Simulation summary

At the DFT-PBEsol level, tetragonal CrCuGa2Ir2Zr2 (P-4m2) shows a net magnetic moment μ of 0.23 μ_B/atom. At the rev-vdW-DF2+SOC level, tetragonal rubidium manganese antimonide RbMnSb (P4/nmm) shows a net magnetic moment μ of 0.00 μ_B/atom. At the HISS level, tetragonal lanthanum iron gallium carbide La2FeGaC (P4/mmm) shows a net magnetic moment μ of 0.51 μ_B/atom. According to DFT-HSE06, hexagonal iron gallium carbide Fe2GaC (P-6m2) (-3% (10-10) biaxial strain) has a net magnetic moment μ of 0.00 μ_B/atom.